Computed values

formula	case	functional	remark	interatomic distance of the F-Zr bond (adsorbate to substrate) [Å]	H···A distance as acceptor A in O–H···A [Å]	z coordinate relative to the highest non-hydrogen atom of the slab without adsorbate [Å]
hydroxylated monoclinic ZrO₂(1̄11) surface (4.5 bridging OH/nm²)	F atom (bonded to Zr of the surface; accepting an H bond from O; one of 2 alike) of reacted F2 (split into 2 × F (on Zr)), areal coverage of 0.75 per square nanometer	r2SCAN+rVV10	other products may be lower	1.99	1.89	0.2